Computed values

r2SCAN+rVV10 run on film of LaMg3(111) [Fm-3m] on Au(111) [Fm-3m] finished: shortest distance across = 2.59 Å
r2SCAN+rVV10 run on P63/mmc Al5C3N(0001) on Fm-3m CaF2(111) finished: work of separation = 0.456 J/m², shortest distance across = 1.88 Å, interface dipole = 1.10 eV
r2SCAN+rVV10 with HSE06 band edges run on KrF2(101) [I4/mmm]/BaSiO3(001) [P2_12_12_1] junction finished: valence offset (film less substrate) = -1.91 eV, conduction offset (film less substrate) = -3.72 eV
HSE06 run on BaWN3 (P21/c) finished: calculated least direct gap = 2.36 eV